## monoclinic YO(OH)
r²SCAN results
formation enthalpy: -2.87 eV/atom

## Ba2ThPd3 in Immm, #71
r²SCAN results
formation enthalpy: -0.63 eV/atom

## PbSc7In7SnF48 in P1, #1
r²SCAN0 results
formation enthalpy: -3.52 eV/atom

## KCuS in Cmcm, #63
r²SCAN+rVV10 results
formation enthalpy: -0.85 eV/atom

## MnRh2ZnSb in P3m1, #156
r²SCAN results
formation enthalpy: -0.45 eV/atom

## Rb6Na4Cu2BiSb3 in R-3m, #166
r²SCAN+rVV10 results
formation enthalpy: -0.45 eV/atom

## Zr2WO4(PO4)2 in Pbcn
r²SCAN results
formation enthalpy: -2.90 eV/atom

## Zr2Ge3 in P42/nmc, #137, spin polarisation off
r²SCAN results
formation enthalpy: -0.72 eV/atom